interstitial O at the metastable form of the coincidence interface of C54 TiSi2(001) with N-terminated wurtzite AlN(000-1), most stable interstitial site, one solute atom per 0.79 nm², matched at 4:9 surface cells, rotated by 0.1°, AlN strained by 2.5% and 1.9%, with a the shortest axis and c the longest
functional: r2SCAN
remark: not checked against measurements; an idealized interface, with no sites tried inside the AlN; the clean interface may be only metastable
energy of the segregated solute minus that of the solute at an interstitial site in bulk TiSi2: -3.40 eV

interstitial O at the coincidence interface of C54 TiSi2(001) with bcc Ta(110), 1.18 nm² of interface per impurity atom, 6:15 surface cell coincidence, in-plane misorientation 10.7°, Ta slab strained by 1.6% and 0.2%, a axis shortest and c axis longest
functional: RPBE
remark: not checked against measurements; an idealized interface, with no sites tried inside the Ta
lowest segregation energy relative to an interstitial site in bulk TiSi2 (negative = favored): -2.54 eV

interstitial H at the coincidence interface of C54 TiSi2(001) with two sheets of graphene, one solute atom per 0.59 nm², matched at 1:4 surface cells, rotated by 0.1°, graphene strained by -2.8% and -3.4%, with a the shortest axis and c the longest
functional: rev-vdW-DF2
remark: not checked against measurements; an idealized interface, with no sites tried inside the graphene
lowest segregation energy relative to an interstitial site in bulk TiSi2 (negative = favored): -0.67 eV

interstitial O at the coincidence interface of C54 TiSi2(001) with Ta-terminated WC-type TaN(0001), one solute atom per 1.38 nm², matched at 7:19 surface cells, rotated by 4.2°, TaN strained by -1.2% and -1.8%, with a the shortest axis and c the longest
functional: RPBE
remark: not checked against measurements; an idealized interface, with no sites tried inside the TaN
lowest segregation energy relative to an interstitial site in bulk TiSi2 (negative = favored): -2.23 eV